First-principles data

tetragonal Ag₃Mg [I4/mmm, tetragonal] by r²SCAN -> formation energy -0.13 eV/atom
tetragonal IrRh₂Zr [P4/mmm, tetragonal] by r²SCAN -> formation energy -0.76 eV/atom
pyrochlore Hg₂O₇Os₂ by r²SCAN -> formation energy -0.90 eV/atom
ErAsTe [Pnma] by r²SCAN -> formation energy -1.33 eV/atom
tetragonal Ca₂Ga₄Ir₃Ni [P4̄m2, tetragonal] by r²SCAN -> formation energy -0.62 eV/atom
CaPt4Sn [F-43m] by r²SCAN -> formation energy -0.64 eV/atom
rhombohedral BeCl₆K₂Sn [R3, rhombohedral] by r²SCAN+rVV10 -> formation energy -1.76 eV/atom
orthorhombic GaLa₂O₇Sb [Imma, orthorhombic] by r²SCAN -> formation energy -2.73 eV/atom
monoclinic C₆TiV₅ [C2/m, monoclinic] by r²SCAN -> formation energy -0.61 eV/atom
EuNiAmSbO6 [F-43m] by r²SCAN+U -> formation energy -2.33 eV/atom
Y2Rh2Si [C2/c] by r²SCAN -> formation energy -0.99 eV/atom
monoclinic NiPt₆Rh₂ [C2/m, monoclinic] by r²SCAN -> formation energy -0.04 eV/atom
Ce3Br7Cl [P3m1] by r²SCAN+rVV10 -> formation energy -2.11 eV/atom
Hf4O [Cmce] by r²SCAN -> formation energy -1.18 eV/atom
Sc3Zn2Al [Cmmm] by r²SCAN -> formation energy -0.43 eV/atom
monoclinic AsGeRh₂ [P2₁/m, monoclinic] by r²SCAN -> formation energy -0.59 eV/atom
Rb2Tl3PuO6 [C2/m] by r²SCAN -> formation energy -1.71 eV/atom
Ca2Ni3SnGe [Pmma] by r²SCAN -> formation energy -0.46 eV/atom
monoclinic Cm(OH)₂F [P2₁/m, monoclinic] by r²SCAN -> formation energy -2.51 eV/atom
monoclinic B₈Ge₂H₂K₄O₁₉ [C2/c, monoclinic] by r²SCAN -> formation energy -2.32 eV/atom
A-site-ordered perovskite CaCu₃Fe₄O₁₂ [Im3̄, cubic] by r²SCAN+U -> formation energy -1.40 eV/atom
hexagonal RhSr [P6₃/mmc, hexagonal] by r²SCAN -> formation energy -0.24 eV/atom
orthorhombic Cu₃Zn₄Zr₂ [Fmmm, orthorhombic] by r²SCAN -> formation energy -0.17 eV/atom
Rb6CrF12 [P-1] by r²SCAN -> formation energy -2.64 eV/atom
tetragonal CrGeMnO₆ [P4₂nm, tetragonal] by r²SCAN+U -> formation energy -1.92 eV/atom
C5H9AuBr3N [Pnma] by r²SCAN+rVV10 -> formation energy -0.12 eV/atom
triclinic C₁₈H₁₀Cl₂N₂O [P1̄, triclinic] by r²SCAN+rVV10 -> formation energy 0.04 eV/atom
hexagonal In₂IrLa₆ [P6̄2m, hexagonal] by r²SCAN -> formation energy -0.54 eV/atom
monoclinic AgCl₄MnTl [P2₁/m, monoclinic] by r²SCAN+U+rVV10 -> formation energy -1.16 eV/atom
tetragonal Al₄Zn₅ [I4/mmm, tetragonal] by r²SCAN -> formation energy 0.05 eV/atom
tetragonal Pd₆ScZr [P4/mmm, tetragonal] by r²SCAN -> formation energy -0.88 eV/atom
orthorhombic Ga₈La₃Mg₃ [Immm, orthorhombic] by r²SCAN -> formation energy -0.56 eV/atom